DFT results

With HSE, we obtain for Pt on Si's site next to interstitial Na in diamond cubic Si [Fd-3m] (in its lowest form at each charge) (remark: the spin is unsure) a ΔEf (q = 0) at a hydrostatic volume change ΔV/V0 = -1.5% of 118 meV, a ΔEf (q = 0) at a hydrostatic volume change ΔV/V0 = +1.5% of -115 meV, a formation energy shift for q = 0 under -2% in-plane biaxial strain on (001), energetically preferred orientation of -27 meV, a formation energy shift for q = 0 under +2% in-plane biaxial strain on (001), energetically preferred orientation of -418 meV, a ΔE_form (-1% strain, uniaxial stress ∥ [110], q = 0, most stable orientation) of -14 meV and a ΔE_form (+1% strain, uniaxial stress ∥ [110], q = 0, most stable orientation) of -131 meV.